Computed values

BaHf12Se8 (P4/mmm) / r2SCAN meta-GGA / magnetic moment 0.00 μB per atom
Na3Li8CuAl12O24 (P1) / HSE06 hybrid DFT / magnetic moment 0.00 μB per atom
Ag6Ta5TeF36 (Pm) / r2SCAN meta-GGA / magnetic moment 0.00 μB per atom
AsS3 (P321) / r²SCAN+rVV10 / magnetic moment 0.00 μB per atom